polar orthorhombic (Pca21) Hf0.5Zr0.5O2 with Sc on 12.5% of the cation sites and Mo on 6.25% of the cation sites, stress-free, one quasi-random Hf13Zr13Sc4Mo2O64 cell, uniform polarization reversal with the polar and spacer layers swapping roles / r2SCAN+rVV10 (remark: not checked against measurements; another path to the same state is lower) / switching barrier: 62.9 meV per formula unit
Si₃₀B₈O₇₂ glass (a borosilicate with cation ratio B:Si = 4:15), reaction B-O + H2 → B-H + H-O of one molecule with one B-O bond, one scissile bond (1.37 Å, chosen for a low TS), attacked B center bound to 3 O, leaving-group O to 1 B and 1 Si at 125° to the scissile bond / r2SCAN+rVV10 (remark: this method missed its lab check on reaction energies; the glass is a bond-switching model; the attacked bond doesn't fully break) / reaction energy (from the free gas and the empty glass, negative if favourable): 0.88 eV
aqueous cleavage of the Si-Si bond of SiH-Si at a corner of a ten-atom cage cut from silicon and capped with H, as on a (111) face (a cluster model of silicon) by acid hydrolysis with H3O⁺, with 3 extra water molecules treated explicitly, 1 mol L⁻¹ etchant, direct pathway involving no adduct / r2SCAN-D4/SMD//B3LYP-D4 (remark: this method missed its lab check; probably too high, as the hydronium must stay beside the bond) / Gibbs energy barrier at 25 °C (largest rise from the reactants or any minimum reached first): 190.9 kJ/mol / log10 of the Eyring rate per bond in s⁻¹ (25 °C, 1 mol/L of etchant): -20.6
amorphous In-Ga-Zn-O (In:Ga:Zn = 1:1:4), Ga atom (bonded to 4 O; 2.54 Å from the defect) at interstitial H (charge -1; as a hydroxyl; nearest metals Ga at 2.5 Å, Zn at 2.6 Å, Zn at 2.6 Å, Zn at 2.9 Å and Ga at 2.9 Å) / r2SCAN (remark: not checked against measurements; a learned potential made the glass; it may ionize in a larger cell; metals trap two of the electrons, and in HSE06 such forms are almost never as stable as charge +1; without the cell's charged background, about 0.2 eV higher per unit of positive charge; with the core hole its sign may differ) / initial-state Ga 1s binding-energy shift (relative to its element's mean in the defect-free film): -0.19 eV / initial-state Ga 1s binding-energy shift (relative to the same atom without the defect): 0.16 eV
gaseous SiMe(NC4H8), name: methyl(pyrrolidino)silicon / binary-encounter-Bethe (BEB) theory on G0W0 levels//ωB97X-D3(BJ) (remark: not checked against measurements) / electron energy at the peak of the ionization cross section: 68 eV
GaAlSb₂ [P-4m2, no. 115], Ni_{Ga}, atomically ordered alloy / HSE06 (remark: spin-orbit coupling matters here, and is left out; may be too deep; less sure for a partly filled d or f shell; this method missed its lab check) / transition level above valence band (0/-1): 0.20 eV / transition level below conduction band (0/-1): 0.90 eV
hydrogen-terminated germanium (110) with one Ge-H bond per top-layer atom, etch step (*Ge)(*GeH)2GeH + N2O(g) → (*GeH)2GeH-O-*Ge + N2(g) (N2O inserting O into the Ge-Ge back bond), 1.36 nm² slab model / transition-state theory on HSE06-D3(BJ)//r2SCAN+rVV10 (remark: r2SCAN+rVV10 missed its lab check on barriers) / log10 of the rate of crossing the barrier in s⁻¹ (from the gas at 1 Torr, per free site, 25 °C): -37.1 / log10 of the rate of crossing the barrier in s⁻¹ (from the gas at 1 Torr, per free site, 250 °C): -19.6 / log10 of the rate of crossing the barrier in s⁻¹ (from the gas at 1 Torr, per free site, 600 °C): -10.1 / log10 of the rate constant of crossing the barrier in s⁻¹ (from the adsorbed state, 25 °C): -30.0 / log10 of the rate constant of crossing the barrier in s⁻¹ (from the adsorbed state, 250 °C): -11.8
Co(CH₂CHCH₂)* dissociation to Co(CH₂CHCH)* + H* on the CoSi₂(110) surface exposing both Co and Si / r2SCAN+rVV10//rev-vdW-DF2 (remark: the same calculation in rev-vdW-DF2 missed its lab check; the surface itself rearranges) / activation barrier from the adsorbed reactant: 0.68 eV